First-principles data

| crystal | space group | case | method | change in cell volume [%] |
|---|---|---|---|---|
| Al1 As1 B1 N1 | R3m | under an applied pressure of 6 GPa | PBEsol | -3.559 |
| hexagonal close-packed Ru | - | under an applied pressure of 3 GPa | PBEsol | -0.838 |
| Hf1 O4 Si1 | I41/amd | under an applied pressure of 12 GPa | PBEsol | -4.579 |
| wurtzite CdS | - | under an applied pressure of 6 GPa | PBEsol | -7.783 |
| alpha-NiS | P63/mmc | under an applied pressure of 5 GPa | PBEsol | -2.890 |
| As2 Cd1 O6 | P-31m | under an applied pressure of 1.5 GPa | PBEsol | -1.098 |
| hcp Zn | - | under an applied pressure of 8 GPa | PBEsol | -7.874 |
| rorisite (CaFCl) | P4/nmm | under an applied pressure of 4 GPa | PBEsol | -5.627 |